K2SnSeS in Pnma was studied in r2SCAN+rVV10, where its total magnetic moment per atom equals 0.00 μB/atom.
Within r2SCAN, Hf₆SiAs₂ in P6̄ is found to have a total magnetic moment per atom of 0.00 μB/atom.